Calculated properties

Within DFT (PBE), a neutral Sb-on-Ga antisite in zinc-blende GaSb (F-43m) (32-atom cell) (remark: doubtful) is found to have a total spin magnetic moment of the cell of 0.499 μB and a largest atomic spin magnetic moment of 0.039 μB.
The (001) facet of Nb5Te4 (I4/m, #87) (3.6 Å film) was studied in DFT-LDA, where its DOS within ~0.2 eV of EF equals 0.782 states/eV per atom.